DFT results

[PBEsol on HSE06 geometries] wurtzite zinc monoxide [P6₃mc], complex formed by sodium replacing zinc and copper replacing zinc (Na_Zn–Cu_Zn), charge 0, spin 1, about Cs symmetry, nucleus: Zn with 4 O at 1.96 to 1.97 Å, 3.25 Å from the atom with the most spin, mean of 2 alike: zinc-67 nuclear quadrupole coupling constant (NQCC) = 5.81 MHz, net unpaired spin inside the atomic Voronoi polyhedron = 0.012 electrons